Computed values

crystal & space group & case & functional & remark & result \\
\hline
HfMoGa6 & #123 & neutral Ga-on-Mo antisite, cell size N_atoms = 32 & r2SCAN+SOC & - & density of states within about 0.4 eV of the Fermi energy 0.310 states/eV per atom \\
Sr2Rh2Ga3 & C2/m & Ir substituting for Rh, 1 in 8 & r2SCAN & doubtful: the cells may differ in a second way, such as a distortion that only some of them made, so their differences needn't come from the stated change & density of states within about 0.4 eV of the Fermi energy 0.394 states/eV per atom \\
Nb2WSi3C6 & #156 & neutral Si-site vacancy (site 1 of 3), cell size N_atoms = 48 & r2SCAN+SOC & - & density of states within about 0.4 eV of the Fermi energy 0.293 states/eV per atom \\
CaAlSi & I41md & Ga substituting for Si, 1 in 10 & PBEsol & - & density of states within about 0.4 eV of the Fermi energy 0.400 states/eV per atom \\
TaPt12Al3 & #123 & - & r2SCAN & - & density of states within about 0.4 eV of the Fermi energy 0.430 states/eV per atom \\
TaPdZn2 & #123 & - & HSE06 & - & density of states within about 0.4 eV of the Fermi energy 0.318 states/eV per atom \\
MnNi3Te4 & #215 & - & optB86b-vdW & not the ground state & density of states within about 0.4 eV of the Fermi energy 0.856 states/eV per atom; spin polarisation of the electronic states near the Fermi level 4.57 %; maximum site-projected spin moment 2.641 Bohr magnetons \\
TaWS3Te & - & Bi on the Te site in a sheet, 1 of 6 replaced & r2SCAN+D3(BJ) & - & density of states within about 0.4 eV of the Fermi energy 0.435 states/eV per atom \\